amorphous HfO2 with 6.7 OH per nm², then with OH replaced by F at 3.3 per nm², recoil ejection of HfF2 from the surface, kick along the outward normal to the group HfF2 as a whole with ligands that it shared with its neighbours, which has 4 Hf-O and 1 F-Hf bonds to the surface and whose Hf lies 1.91 Å below the highest atom, 1.19 nm² cell at 0 K, one trajectory after a recoil of 13.9 eV, the departing fragment being the kicked atoms with any ligands that hung on them, less any that have broken away / r2SCAN molecular dynamics (remark: may be off, as the trajectory didn't conserve energy well; a learned potential made the glass) / backward pull on the departing fragment at 14.8 fs 5.50 eV/Å / backward pull on the departing fragment at 31.3 fs 6.32 eV/Å / backward pull on the departing fragment at 50.8 fs 5.72 eV/Å / backward pull on the departing fragment at 74.8 fs 5.22 eV/Å / backward pull on the departing fragment at 110.8 fs 3.64 eV/Å / backward pull on the departing fragment at 175.3 fs 0.23 eV/Å
a-Al2O3 with F (reconstructed), recoil ejection of AlF from the surface, kick along the outward normal to the group AlF as a whole with ligands that it shared with its neighbours, which has 4 Al-O, 1 Al-F and 1 F-Al bonds to the surface and whose Al lies 2.99 Å below the highest atom, 1.11 nm² cell at 0 K, one trajectory after a recoil of 21.05 eV, the departing fragment being the kicked atoms with any ligands that hung on them, less any that have broken away / r2SCAN molecular dynamics (remark: a learned potential made the glass) / backward pull on the departing fragment at 5.82 fs 5.45 eV/Å / backward pull on the departing fragment at 12.01 fs 6.22 eV/Å / backward pull on the departing fragment at 17.57 fs 6.23 eV/Å / backward pull on the departing fragment at 24.92 fs 6.01 eV/Å / backward pull on the departing fragment at 33.44 fs 5.59 eV/Å / backward pull on the departing fragment at 44.22 fs 4.57 eV/Å
rearranged form of amorphous Si3N4 with NH2 and NH, then modified (added HF: 6.9 per nm²), recoil ejection of SiF2(NH2)(NH3) from the surface, kick along the outward normal to the group fragment of 1 Si, 2 F, 2 N and 5 H as a whole, which has 1 Si-N bond to the surface and whose Si lies 1.24 Å below the highest atom, 1.16 nm² cell at 0 K, one trajectory after a recoil of 7.98 eV, the departing fragment being the kicked atoms with any ligands that hung on them, less any that have broken away / r2SCAN molecular dynamics (remark: may be off, as the trajectory didn't conserve energy well; a learned potential made the glass) / backward pull on the departing fragment at 379.7 fs 0.05 eV/Å
fluorinated rutile GeO2(110), with 5.6 terminal F and 5.6 bridging F per nm², recoil ejection of Ge from the surface, kick along the outward normal to the Ge atom, which has 4 Ge-O and 2 Ge-F bonds to the surface and lies 1.96 Å below the highest atom, 1.07 nm² cell at 0 K, one trajectory after a recoil of 17.16 eV, the departing fragment being the kicked atoms with any ligands that hung on them, less any that have broken away / r2SCAN molecular dynamics / backward pull on the departing fragment at 8.17 fs 11.07 eV/Å / backward pull on the departing fragment at 18.05 fs 8.32 eV/Å / backward pull on the departing fragment at 30.18 fs 2.63 eV/Å / backward pull on the departing fragment at 42.24 fs 2.25 eV/Å / backward pull on the departing fragment at 58.76 fs 1.71 eV/Å / backward pull on the departing fragment at 76.75 fs 0.27 eV/Å
(2×1) O overlayer of 0.5 ML coverage on W(110), O in threefold hollows, recoil ejection of WO from the surface, kick along the outward normal to the group WO as a whole with ligands that it shared with its neighbours, which has 10 W-W and 2 O-W bonds to the surface and whose W lies 1.20 Å below the highest atom, 1.13 nm² cell at 0 K, one trajectory after a recoil of 10.74 eV, the departing fragment being the kicked atoms with any ligands that hung on them, less any that have broken away / r2SCAN molecular dynamics / backward pull on the departing fragment at 16.56 fs 4.87 eV/Å / backward pull on the departing fragment at 34.41 fs 4.28 eV/Å / backward pull on the departing fragment at 58.41 fs 4.57 eV/Å / backward pull on the departing fragment at 82.41 fs 0.22 eV/Å / backward pull on the departing fragment at 112.41 fs 3.08 eV/Å / backward pull on the departing fragment at 151.41 fs 0.27 eV/Å
initially bare MgO(100), with O replaced by 2 F at 8.5 per nm², recoil ejection of MgF4 from the surface, kick along the outward normal to the group MgF4 as a whole with ligands that it shared with its neighbours, which has 1 Mg-O and 6 F-Mg bonds to the surface and whose Mg is outermost, 1.41 nm² cell at 0 K, one trajectory after a recoil of 11.25 eV, the departing fragment being the kicked atoms with any ligands that hung on them, less any that have broken away / r2SCAN molecular dynamics / backward pull on the departing fragment at 191.76 fs -1.66 eV/Å